Au(111) (clean surface), ordered monolayer of the carboxylic acid C3H6O2 (R-COOH → RCOO* + ½ H2, R = ethyl), molecules packed at 5.49 per nm², 2 to a cell by rev-vdW-DF2 (remark: without the herringbone reconstruction) => average number of molecule–surface bonds 2 per molecule, average length of the bonds between the molecule's oxygen and surface gold 2.23 angstrom
clean β-Ga$_2$O$_3$(010), ordered monolayer of the sulfonic acid C8H18O3S (R-SO3H → RSO3* + H*, R = octyl, H* on a surface anion), molecules packed at 1.46 per nm², 1 to a cell by optB88-vdW on rev-vdW-DF2 geometries (remark: this kind of calculation missed its lab check; such changes were mostly too negative) => vacuum level shift ΔE$_{vac}$ on coating, excluding band bending -0.75 eV
reaction of SiHCl$_2$NH$_2$ with NH$_3$ to form SiHCl(NH$_2$)$_2$ and HCl in the gas phase by transition-state theory with Eckart tunneling on r²SCAN-D4//ωB97X-D3(BJ) (remark: the same calculation in ωB97M-V missed its lab check on rates) => log10 of the high-pressure-limit rate constant (cm³ molecule⁻¹ s⁻¹) at 100 °C -15.7, log10 of the high-pressure-limit rate constant (cm³ molecule⁻¹ s⁻¹) at 200 °C -15.4, log10 of the high-pressure-limit rate constant (cm³ molecule⁻¹ s⁻¹) at 300 °C -15.1, log10 of the high-pressure-limit rate constant (cm³ molecule⁻¹ s⁻¹) at 400 °C -14.9
Co substituting for Ru at the coincidence interface of RuAl(110) with O-terminated α-quartz SiO2(0001), one solute atom per 1.26 nm², matched at 10:6 surface cells, rotated by 0°, SiO2 strained by 1.1% and -1% by r²SCAN (remark: this method missed its lab check; an idealized interface, with no sites tried inside the SiO2; the partner has distorted; the host has moments that may be an artifact; the interface was relaxed in a higher electronic state; the conductor would break within itself first; the fracture surfaces are metastable; the bare oxygen-rich face may have a lower form) => Rice-Wang change in cleavage work per impurity atom (negative when embrittling), impurity left on the RuAl side of the cleaved interface 0.63 eV, ΔW$_{sep}$ (solute on the RuAl fracture surface) 0.08 J m⁻²
α-cristobalite SiO$_2$(101) terminated by 4.9 non-geminal single silanol groups per nm², reaction O-Cu(acac)* + H2 → O-CuH* + Hacac (co-reactant's ligand exchange; following O-H* + Cu(acac)2 → O-Cu(acac)* + Hacac; the grafted Cu is bonded to one O of the surface), 1.63 nm² slab cell by r²SCAN+rVV10 => ΔZPE‡ (transition state minus adsorbed state) 0.07 eV, change in the transition-state energy on including ZPE, versus separated reactants 0.13 eV, ZPE correction to the adsorption energy of the unreacted adsorbed state 0.06 eV, ZPE contribution to the overall reaction energy, with reactants and products both at infinite separation 0.15 eV
gaseous CdO, name: cadmium monoxide by binary-encounter-Bethe (BEB) theory on G0W0 levels//ωB97X-D3(BJ) (remark: not checked against measurements; spin-contaminated) => total electron-impact ionization cross section at 10 eV 0.175 Å², total electron-impact ionization cross section at 12 eV 0.554 Å², total electron-impact ionization cross section at 15 eV 1.32 Å², total electron-impact ionization cross section at 20 eV 2.43 Å², total electron-impact ionization cross section at 30 eV 4.28 Å², total electron-impact ionization cross section at 50 eV 5.96 Å²
PtAl2 (space group Fm-3m), fluorite-type structure, in biaxial tension in (111), equal strains in the plane, free along its normal by RPBE (remark: past the first instability in r2SCAN) => average in-plane true stress at 8% biaxial strain 13.0 GPa, average in-plane true stress at 10% biaxial strain 15.5 GPa, average in-plane true stress at 12% biaxial strain 17.4 GPa, average in-plane true stress at 14% biaxial strain 18.9 GPa, average in-plane true stress at 16% biaxial strain 19.8 GPa, average in-plane true stress at 18% biaxial strain 20.1 GPa
a-Ga-Zn-O (cation ratio Ga:Zn = 2:1), O atom (bonded to 1 Ga and 3 Zn; 3.76 Å from the defect) at interstitial H (charge +1; as a hydroxyl; nearest metals Ga at 2.3 Å, Zn at 2.6 Å, Zn at 2.6 Å, Ga at 3.1 Å and Zn at 3.1 Å) by LAK on r²SCAN geometries (remark: such values missed their lab check; a learned potential made the glass) => ¹⁷O NMR quadrupolar coupling parameter C_Q 3.69 MHz